Computed values

Within PBEsol ΔSCF on r2SCAN+rVV10 geometries, an F atom (bonded to S; 2.4 Å above the adsorbate-free surface's top heavy atom; one of 2 alike) of intact adsorbed SF4 on hydroxylated (-111) face of monoclinic-phase HfO2 bearing 2.3 terminal and 2.3 bridging OH groups per square nanometer (adsorbed at a surface density of 0.76 × 10¹⁴ per cm²) (remark: not checked against measurements; partly dissociated, with a bond stretched by over 18%; at best metastable, as a reacted form is lower) is found to have a F 1s CLS relative to gas-phase SF4 (F bonded to S, averaged over 2 atoms) of -1.11 eV.
Within HSE06 ΔSCF on r2SCAN+rVV10 geometries, an F atom (bonded to Cl) of intact adsorbed ClF3 on clean (101)-oriented anatase-type TiO2 surface (adsorbed at a surface density of 0.86 × 10¹⁴ per cm²) (remark: not checked against measurements; at best metastable, as a reacted form is lower; less sure, as electrons probably drifted into a level that the hole pulls down) is found to have a F 1s BE relative to that of F bound to Cl in ClF3 vapor (1.61 Å from the adjacent heavy atom) of -4.04 eV.